DFT results

The (111) facet of face-centered cubic Rh was studied in RPBE, where its DFT-RPBE adsorption energy E_ads of H equals -0.40 eV, its DFT-RPBE adsorption energy E_ads of S equals -1.95 eV and its DFT-RPBE ΔΔE_ads(H − S) equals 1.55 eV.
The (0001) facet of Pt1 Te2 (space group P3̄m1, no. 164) (slab: large) was studied in RPBE, where its DFT-RPBE adsorption energy E_ads of H equals 1.02 eV, its DFT-RPBE adsorption energy E_ads of S equals 1.07 eV and its DFT-RPBE ΔΔE_ads(H − S) equals -0.05 eV.
The (130) facet of C2 Ga1 Nb4 (space group Cmcm, no. 63) was studied in RPBE, where its DFT-RPBE adsorption energy E_ads of H equals -1.19 eV, its DFT-RPBE adsorption energy E_ads of Cl equals -2.34 eV and its DFT-RPBE ΔΔE_ads(H − Cl) equals 1.15 eV.
The (001) surface of Lu3Ni2Ga4 (space group Pnma) (slab: large) was studied in RPBE, where its DFT-RPBE adsorption energy E_ads of H equals 0.14 eV, its DFT-RPBE adsorption energy E_ads of S equals -2.309 eV and its DFT-RPBE ΔΔE_ads(H − S) equals 2.45 eV.